DFT results

Within r2SCAN + Boltzmann transport with a constant mean free path, L12 Rh3Zr (geometry optimized at the r²SCAN level) (remark: this method missed its lab check) is found to have an effective carrier density derived from the magnitude of the averaged Hall coefficient at 295 K of 5.44 ×10²² cm⁻³ and a μ_H/λ at 295 K (mean free path λ in nm) of 1.56 cm²/Vs.

Within r2SCAN+rVV10, the reaction H2O(g) → OH* + H* (dissociative adsorption; OH goes to the Si atom and H to the C atom) at an atom of a step's edge and a top atom bonded to it (bare Si and bare C) on otherwise hydrogen-covered (000-1) face of 4H-SiC with bilayer steps (cell cross-section 2.62 nm² parallel to the surface) (remark: not checked against measurements) is found to have an energy of adsorption before reaction, with negative values for bound states of -1.00 eV and a reaction energy from separated reactants to product of -3.88 eV.

An In atom (bonded to 5 O; 2.64 Å from the defect) at an O vacancy holding two H (charge +2; as one H on metal and a hydroxyl; the missing O was bonded to 4 In; nearest metals In at 2.0 Å, In at 2.1 Å, In at 2.7 Å, In at 2.8 Å and In at 3.8 Å) in In2O3 (amorphous) was studied in r²SCAN (remark: not checked against measurements; a learned potential made the glass; without the cell's charged background, about 0.2 eV higher per unit of positive charge; with the core hole its sign may differ), where its In 1s binding energy shift in the initial-state approximation, relative to the In mean in the pristine film equals 0.14 eV and its In 1s binding energy shift in the initial-state approximation, relative to the same atom without the defect equals 0.38 eV.

Within r2SCAN+rVV10, a Cl atom (no bond to the surface; accepting 4 H bonds from O) of reacted Si2Cl6 (split into Cl5Si2 (on O) and Cl (with no bond to the surface)) on amorphous HfO2 surface at a coverage of 6.7 OH per nm² (θ = 0.84 nm⁻²) (remark: one small patch, and a learned potential made the glass; other products may be lower) is found to have a shortest H···acceptor distance among hydrogen bonds accepted from O of 1.98 Å and a height z (z = 0 at the top heavy atom of the adsorbate-free surface) of 0.0 Å.

Sc:Hf0.5Zr0.5O2, monoclinic P21/c, with Sc on 6.25% of cation sites, compensating V_O on 1.56% and uncompensated V_O on 3.12% of O sites (unstressed, disorder represented by a single Hf15Zr15Sc2O61 quasirandom cell) was studied in LDA (remark: not checked against measurements), where its total energy relative to the ferroelectric orthorhombic phase (Pca21) equals -30.1 meV per formula unit.

A Ga atom (bonded to 4 O; 3.50 Å from the defect) at an O vacancy holding one H (charge +1; as H on metal; the missing O was bonded to 1 In, 1 Ga and 1 Zn; nearest metals Ga at 1.7 Å, Zn at 2.0 Å, In at 2.3 Å, Ga at 2.8 Å and Ga at 3.3 Å) in amorphous InGaZnO4 of low density (5.53 g/cm³) was studied in LAK on r2SCAN geometries (remark: such values missed their lab check; a learned potential made the glass; includes a lasting rearrangement of the glass), where its ⁷¹Ga QCC (C_Q) equals -15.1 MHz.

the net ALD reaction MoBr4(g) + 8 SiH3Cl(g) → MoSi2(s) + 12 H2(g) + 4 SiCl2(g) + 2 SiBr2(g) was studied in ωB97M(2) with measured sublimation enthalpies and rev-vdW-DF2's formation energy of the solid (remark: the same calculation in ωB97M-V missed its lab check), where its heat of reaction at 298 K (ΔH) equals 4.08 eV.

the aqueous cleavage of the In-O bond of In(OH)2(H2O)-OIn(OH)2(H2O) (a cluster model of In2O3) by oxalic acid (3 further explicit waters, etchant at 1 mol/L, a path on which the metal first binds the new group) was studied in PBE0-D3(BJ)/SMD//B3LYP-D4 (remark: this method missed its lab check; includes the metal's uptake of water; the metal may hold too few waters; forms with a further bridge, which can be much lower, were left out), where its ΔG of the reactant complex vs. separated reactants (25 °C) equals -77.7 kJ/mol, its ΔG of TS1 for In-O bond formation at 25 °C with respect to the separate reactants equals -45.4 kJ/mol, its relative free energy ΔG of IM1 at 25 °C (bond still intact, new ligand other than water at the metal centre, separated reactants taken as zero) equals -104.2 kJ/mol, its free energy of the second transition state (formation of the In–O bond) relative to the isolated reactants at 25 °C equals -81.9 kJ/mol, its Gibbs free energy of the second intermediate (bond intact, new non-water ligand on the metal) relative to the separated reactants at 25 °C equals -131.7 kJ/mol and its G(product complex) − G(separated reactants) at 25 °C equals -94.3 kJ/mol.